Calculated properties

HSE06@PBE gives the (110) surface of zinc-blende InP in F-43m (6.3 Å film) a computed band gap of 1.28 eV. Experiment gives bulk InP (zincblende, F-43m) a band gap of 1.42 eV (direct).
DFT (PBE) gives a V_Te^{0} center (next to 2 Mo and 1 Re) in orthorhombic ReTiMo2Te8 in Pmm2 (24-atom host supercell) a density of states within about 0.4 eV of the Fermi level of 0.627 states/eV per atom.
HSE06@PBE predicts that rhombohedral InGaO3 in R3c has a computed widest gap near the Fermi level of 3.296 eV and a computed gap between filled and empty levels of 3.296 eV. Measurements on InGaO3 (β-Ga2O3 type, C2/m) find a band gap of 3.3 eV (approximate).
DFT-LDA predicts that a N_O center in rutile VO2 (substituted fraction x = 1/16) has a density of states within about 0.4 eV of the Fermi level of 0.692 states/eV per atom.
DFT (PBE) predicts that a neutral Pd vacancy in Cs2PdCl4 in P4/mmm (28-atom cell) has a mean outward shift of the defect site's first shell of neighbours of 0.443 Å and a largest shift of a host atom of 0.443 Å.
PBE+D4 predicts that a sheet of In4Ga2TeSe5 in Cm (2 layers) has an electron affinity of 4.51 eV.
PET-OMat-S (machine-learned potential) gives a Pd_i^{0} center in cubic Pd in Fm-3m (27 atoms per supercell, pure elements as reference) a formation energy of 5.29 eV.
PET-OMat-S (machine-learned potential) predicts that the (100) face of tetragonal Mn2Sb in P4/nmm (9.7 Å thick) (remark: not the ground state; doubtful: the cells may differ in a second way, such as a distortion that only some of them made, so their differences needn't come from the stated change) has a surface energy of 1.07 J/m2.
PET-OMat-S (machine-learned potential) gives a Nb_Hf center in tetragonal HfAu2 in I4/mmm (substituted fraction x = 1/9) a substitution energy of 1.57 eV.
HSE06@PBE predicts that MgHgZnS3 in P3m1 has a computed band gap of 1.91 eV.
DFT (PBEsol) predicts that orthorhombic TiTaAl2 in Pmmm has a volume of 16.0 Å³/atom.
DFT (PBEsol) predicts that a C_N center (next to 2 Ga and 2 Sc) in monoclinic ScGa3Al2N6 in Cm (5.56% C doping) has a net spin moment of the cell of 1 μB and a largest spin moment on one atom of 0.415 μB.